{"formula": "Na2SnTeO6", "sg": "P6_322", "case": "V_O×", "xc": "DFT (r2SCAN)", "energy of a vacancy of the most electronegative element [eV]": 3.36, "change of the net moment by a vacancy [μB]": 0.00}